Q: What does G0W0@r2SCAN give for SrTe2 in I4/mcm, no. 140?
A: The offset of the lowest direct bandgap above the fundamental bandgap in one-shot GW before excitonic corrections is 1.08 eV.

Q: What does G0W0@r2SCAN give for SrZn2N2 in P-3m1?
A: The offset of the lowest direct bandgap above the fundamental bandgap in one-shot GW before excitonic corrections is 0.00 eV.

Q: What does G0W0@r2SCAN give for BaB4S7 in Pmn2_1, no. 31?
A: The offset of the lowest direct bandgap above the fundamental bandgap in one-shot GW before excitonic corrections is 0.00 eV.

Task: estimate the G0W0@r2SCAN result for cubic double perovskite NbYBa2O6.
Answer: offset of the lowest direct bandgap above the fundamental bandgap in one-shot GW before excitonic corrections 0.00 eV

Q: What does G0W0@r2SCAN give for GaMg2SbN4 in Pmn2_1, no. 31?
A: The offset of the lowest direct bandgap above the fundamental bandgap in one-shot GW before excitonic corrections is 0.00 eV.

Task: estimate the G0W0@r2SCAN result for Na4SiO4 in P-1, no. 2.
Answer: offset of the lowest direct bandgap above the fundamental bandgap in one-shot GW before excitonic corrections 0.09 eV

Task: estimate the G0W0@r2SCAN result for SrB4S7 in Pmn2_1, no. 31.
Answer: offset of the lowest direct bandgap above the fundamental bandgap in one-shot GW before excitonic corrections 0.00 eV

Task: estimate the G0W0@r2SCAN result for Sn2O3 in P21/c.
Answer: offset of the lowest direct bandgap above the fundamental bandgap in one-shot GW before excitonic corrections 0.02 eV

Q: What does G0W0@r2SCAN give for YBO3 in Pnma?
A: The offset of the lowest direct bandgap above the fundamental bandgap in one-shot GW before excitonic corrections is 0.02 eV.

Q: What does G0W0@r2SCAN give for C13H7NF4 in P-1?
A: The offset of the lowest direct bandgap above the fundamental bandgap in one-shot GW before excitonic corrections is 0.00 eV.

Q: What does G0W0@r2SCAN give for Ca6N3I2F in P-3m1, no. 164?
A: The offset of the lowest direct bandgap above the fundamental bandgap in one-shot GW before excitonic corrections is 0.02 eV.

Task: estimate the G0W0@r2SCAN result for tetragonal WBaO4.
Answer: offset of the lowest direct bandgap above the fundamental bandgap in one-shot GW before excitonic corrections 0.06 eV

Task: estimate the G0W0@r2SCAN result for TaLi3O4 in P2/c, no. 13.
Answer: offset of the lowest direct bandgap above the fundamental bandgap in one-shot GW before excitonic corrections 0.06 eV

Task: estimate the G0W0@r2SCAN result for alpha-AlLiO2.
Answer: offset of the lowest direct bandgap above the fundamental bandgap in one-shot GW before excitonic corrections 0.11 eV

Task: estimate the G0W0@r2SCAN result for ThSrBa2Te7 in Imm2, no. 44.
Answer: offset of the lowest direct bandgap above the fundamental bandgap in one-shot GW before excitonic corrections 0.00 eV

Task: estimate the G0W0@r2SCAN result for GaMg2AgS4 in I-42m, no. 121.
Answer: offset of the lowest direct bandgap above the fundamental bandgap in one-shot GW before excitonic corrections 0.09 eV

Task: estimate the G0W0@r2SCAN result for W8Sn5O22 in P6_3/m, no. 176.
Answer: offset of the lowest direct bandgap above the fundamental bandgap in one-shot GW before excitonic corrections 0.06 eV